Computed values

WC run on AlInO3 [R-3] finished: average electron effective mass = 0.27 m_0
DFT (PBEsol) run on GaTe, ultrathin sheet finished: average electron effective mass = 0.27 m_0
DFT (PBE) run on α-GaAsO4 [P3121], +3% biaxial strain in the (11-20) plane finished: average electron effective mass = 0.45 m_0
DFT (PBEsol) run on Ga2CaSrH2F8 [I4/mmm], (100) in-plane biaxial strain of +2%, no out-of-plane cell relaxation (remark: doubtful) finished: average electron effective mass = 2.67 m_0
DFT (PBEsol) run on Ba2TeSeO6 [Pm] finished: average electron effective mass = 1.38 m_0
PBE+D3(BJ) run on SiO2 [Cc], at 4 GPa finished: average electron effective mass = 0.52 m_0 [expt.: SiO2 (amorphous): electron mass 0.5 m_e (film, tunnelling effective mass, thermally grown thin oxide, Fowler-Nordheim tunnelling)]
optB86b-vdW run on Ge3Si3N8 [Cc] finished: average electron effective mass = 0.38 m_0
DFT-LDA run on ferroelectric TaLiO3, uniaxially strained by +0.5% along [11-20] finished: average electron effective mass = 0.91 m_0
DFT (PBEsol) run on ScLaO3 [I4/mcm] finished: average electron effective mass = 0.80 m_0
DFT (PBEsol) run on Ta2O5 [Cmmm], biaxial ε∥ = -0.5%, (001) plane (remark: doubtful) finished: average electron effective mass = 0.39 m_0
TPSS run on MoSeTe [P63mc] finished: average electron effective mass = 0.52 m_0
vdW-DF-cx run on Ga3NSe3 [P-62m] finished: average electron effective mass = 0.26 m_0
DFT (PBEsol) run on nitratine (NaNO3) [R-3c], uniaxially strained by -0.5% along [11-20] finished: average electron effective mass = 2.44 m_0
GLLB-SC run on ZnSr2N2 [I4/mmm], biaxial ε∥ = +1%, (100) plane finished: average electron effective mass = 0.42 m_0
LDA (VWN) run on AlBN2 [P-6m2], at 2 GPa finished: average electron effective mass = 0.67 m_0
DFT (PBEsol) run on SnPbLa2O6 [R-3] finished: average electron effective mass = 1.05 m_0
DFT (PBEsol) run on Si2N2O [Cmc2_1], (001) in-plane biaxial strain of -2.4%, no out-of-plane cell relaxation finished: average electron effective mass = 0.46 m_0
rev-vdW-DF2 run on SnO [Cmc21] finished: average electron effective mass = 0.30 m_0
PW91 run on Al2GaAsSb2 [Pm], strained +0.75% in shear between [010] and [100] finished: average electron effective mass = 0.04 m_0
DFT-LDA run on w-BN [P6_3mc] finished: average electron effective mass = 0.42 m_0
DFT (PBEsol) run on HfP2S6 [Fdd2], biaxial ε∥ = +1%, (001) plane (remark: doubtful) finished: average electron effective mass = 1.63 m_0
DFT (PBEsol) run on Al3BAs4 [R3m] finished: average electron effective mass = 0.13 m_0
DFT (PBEsol) run on InYN2 [Cm], biaxial ε∥ = +2.4%, (010) plane finished: average electron effective mass = 0.15 m_0
optB88-vdW run on HfSnO3 [R-3], biaxial ε∥ = -3%, (0001) plane finished: average electron effective mass = 0.91 m_0